First-principles data

HCl adsorbed on bare WC(0001), ending in W (coverage 1.14 per nm², intact) was studied in vdW-DF2 (remark: at best metastable, as a reacted form is lower in r2SCAN+rVV10), where its shortest Cl-W bond length between adsorbate and surface equals 3.00 Å. SiMe3Cl adsorbed on bare monoclinic WO3(001) (coverage 0.92 per nm², intact) was studied in r2SCAN+rVV10, where its shortest Cl-W bond length between adsorbate and surface equals 2.88 Å and its largest adsorption-induced change in Si-Cl bond length equals 0.046 Å.